Simulation summary

| formula | symmetry | case | functional | result |
|---|---|---|---|---|
| BaRh2P4(001) | Fddd | - | DFT (r2SCAN) | specific surface energy 0.6 J/m^2 |
| Mn4ScN5 | I4/m | point defect V_N (q = 0) | DFT (r2SCAN) | M_tot(with vacancy) − M_tot(pristine) 0.34 μ_B |